Simulation summary

## Ru5Co4 (I4/mmm)
SevenNet-0 (machine-learned potential) results
shear modulus (VRH average): 20.89 GPa
Hill Young's modulus EH: 60.79 GPa
elastic tensor component C11: 267.3 GPa
elastic tensor component C12: 198.3 GPa
elastic tensor component C13: 218.8 GPa
elastic tensor component C33: 228.6 GPa

## CuAg4CoW2 (P4/mmm), on the lattice of W2CoPt4Cu
PBEsol+DMFT results
largest long-lived d-shell local moment in the paramagnetic state: 1.152 Bohr magnetons
largest equal-time local magnetic moment of any d shell: 1.717 Bohr magnetons
quasiparticle mass enhancement: 1.416

## Al5RhZr (P4/mmm), -2.4% biaxial strain in the (100) plane, other dimensions held
AM05 results
mean density of states in a window of roughly ±0.2 eV centred on EF: 0.316 states/eV per atom

## sodium hexafluoroiridate(IV) (Na2IrF6) (P-31m), +1% biaxial strain in the (0001) plane, other dimensions held
MACE-MPA-0 (machine-learned potential) results
strain energy: 0.765 meV/atom
average in-plane stress (tensile positive): 0.838 GPa

## Li2BeSiTe4 (P1)
DFT-PBEsol results
lattice parameter a: 7.252 Å
unit-cell parameter b: 7.337 Å
lattice parameter c: 8.883 Å
volumetric mass density: 4.114 g/cm3
mean nearest-neighbour distance: 2.459 Å

## Ag4CaBa3Se2Te2F4 (I4mm), +1.6% biaxial strain in the (001) plane
DFT-HSE06 results
ε⊥ (normal to the (001) plane): -2.139 %

## NiSr2O2Br2 (I4/mmm), spins alternating (110) planes
r2SCAN+D3(BJ) results
mean density of states in a window of roughly ±0.4 eV centred on EF: 0.345 states/eV per atom
largest atomic spin magnetic moment: 0.772 Bohr magnetons

## Al8Cu4Zr (I4/mmm)
DFT-PBEsol results
formation enthalpy: -0.27 eV atom⁻¹

## NbW2Mo8 (C2/m), -0.8% biaxial strain in the (010) plane
DFT-r2SCAN results
V/N: 15.7 Å^3/atom

## PtHfSr2O6 (C2/m), at 20 GPa
SOGGA results
remark: doubtful
orientationally averaged effective hole mass (harmonic average): 2.955 m0

## AlTi2ScO6 (R3)
DFT-PBEsol results
theoretical Eg: 0.00 eV

## tin diselenide (SnSe2) (P63/mmc)
DFT-HSE06 results
theoretical Eg: 0.00 eV
measured: SnSe2 (phase not stated): band gap 1.0 eV (indirect, bulk)